{"compound": "B2Ru5TiW2", "space_group": "P4/mbm", "method": "DFT (r2SCAN)", "interband contribution to ε_2 at 3 eV": 32, "interband contribution to ε_2 at 5 eV": 17}
{"compound": "Sc5Se8", "space_group": "C2/m", "method": "r2SCAN+rVV10", "interband contribution to ε_2 at 0.5 eV": 15, "interband contribution to ε_2 at 0.75 eV": 5.6, "interband contribution to ε_2 at 1 eV": 2.5, "interband contribution to ε_2 at 1.25 eV": 2.1, "interband contribution to ε_2 at 1.5 eV": 1.9, "interband contribution to ε_2 at 2 eV": 1.8}
{"compound": "Al2IrLaPt", "space_group": "P4/nmm", "method": "DFT (r2SCAN)", "interband contribution to ε_2 at 0.5 eV": 56, "interband contribution to ε_2 at 0.75 eV": 41, "interband contribution to ε_2 at 1 eV": 33, "interband contribution to ε_2 at 1.25 eV": 22, "interband contribution to ε_2 at 1.5 eV": 23, "interband contribution to ε_2 at 2 eV": 19}
{"compound": "HfIr2Ru", "space_group": "P4/mmm", "method": "DFT (r2SCAN)", "interband contribution to ε_2 at 0.5 eV": 59, "interband contribution to ε_2 at 0.75 eV": 49, "interband contribution to ε_2 at 1 eV": 40, "interband contribution to ε_2 at 1.25 eV": 40, "interband contribution to ε_2 at 1.5 eV": 25, "interband contribution to ε_2 at 2 eV": 22}